r2SCAN meta-GGA run on Sr4Ru3O10 (space group #139) finished: C11 = 341 GPa, C12 = 81.1 GPa, C13 = 83.1 GPa, C33 = 311 GPa, C44 = 69.6 GPa, C66 = 68.7 GPa
r2SCAN meta-GGA run on sodium hexafluorostannate (Na2SnF6) (space group #136) finished: C11 = 54.4 GPa, C12 = 40.3 GPa, C13 = 25.3 GPa, C33 = 79.6 GPa, C44 = 14.5 GPa, C66 = 42.6 GPa
r²SCAN+rVV10 run on La4SnSbTe2 (space group #10) finished: C44 = 48.1 GPa, C55 = 47.4 GPa, C66 = 33.0 GPa, C15 = -20.9 GPa, C25 = 20.1 GPa, C35 = -0.5 GPa
r²SCAN+U+rVV10 run on V6O5F19 (space group P1) finished: C24 = -0.1 GPa, C25 = 0.0 GPa, C26 = -16.9 GPa, C34 = -0.1 GPa, C35 = 0.3 GPa, C36 = -0.5 GPa